First-principles data

Q: What does MACE-MPA-0 (machine-learned potential) give for Ba4 Ir1 Se6 in R-3c, rhombohedral?
A: The shear modulus (Hill average) is 11.92 GPa, the Young's modulus (Hill average) is 31.15 GPa, the elastic constant C11 is 45.29 GPa, the elastic constant C12 is 18.29 GPa, the elastic constant C13 is 14.73 GPa and the elastic constant C33 is 56.59 GPa.